At the hybrid DFT (HSE06) level, a (101)-oriented surface of In3La5 (space group I4/mcm, #140) (13.8-Å-thick slab) shows an electron work function of 3.2 eV. At the DFT (r2SCAN) level, a sheet of BiSb2Te4 (space group R-3m) (2 layers) shows an electron work function of 4.4 eV. According to vdW-DF-cx, the (100) surface of Ti5Pd (space group Cmmm) (8.7 Å film) has an electron work function of 4.3 eV. According to DFT (r2SCAN), a (101) thin film of Cu2Pd3V (~13 Å thick ({301} of the parent tetragonal lattice), outermost Cu replaced by Ag) has an electron work function of 4.4 eV. At the DFT (r2SCAN) level, the (110) surface of TiIrCoAl (space group P4mm) (10.6 Å film) shows an electron work function of 4.6 eV. At the DFT (PBEsol) level, a (11-20)-oriented surface of MoVC (space group P3m1, #156) (5.9-Å-thick slab) shows an electron work function of 4.0 eV. According to HSEsol, the (001) surface of AuSn (space group Pnma) (11.1 Å film) has an electron work function of 4.3 eV. At the DFT (r2SCAN) level, a (10-11)-oriented surface of Ni2PtCo2 (space group R-3m, #166) (8.9-Å-thick slab) shows an electron work function of 4.7 eV. According to r²SCAN+SOC, a (100)-oriented surface of AlGaAu2Ba (space group P4/nmm, #129) (9.2-Å-thick slab) has an electron work function of 3.5 eV. According to SG4, a 2D slab of V2NiSe6 (space group C2/m, #12) (1-layer-thick film) has an electron work function of 5.1 eV. According to r²SCAN+SOC, a (110)-oriented surface of PdMoV2 (space group P4/mmm, #123) (10.8-Å-thick slab) has an electron work function of 4.6 eV. At the DFT (r2SCAN) level, a (100)-oriented surface of Ni6SbTe2 (space group I4mm, #107) (5.6-Å-thick slab) (remark: doubtful: the cells may differ in a second way, such as a distortion that only some of them made, so their differences needn't come from the stated change) shows an electron work function of 4.6 eV. At the MVS level, the (101) surface of Sc8InS4 (space group I4/m) (3.4 Å film) shows an electron work function of 3.0 eV. At the DFT (PBEsol) level, a (101)-oriented surface of Ga2Co3Fe (space group P4/mmm, #123) (8.1-Å-thick slab) shows an electron work function of 4.3 eV. According to hybrid DFT (HSE06), a (010)-oriented surface of NiPt5 (space group Cmmm, #65) (17.4-Å-thick slab) (remark: doubtful) has an electron work function of 5.6 eV. According to DFT (PBEsol), a (100)-oriented surface of SnAu9 (space group C2/m, #12) (18.6-Å-thick slab) has an electron work function of 5.2 eV.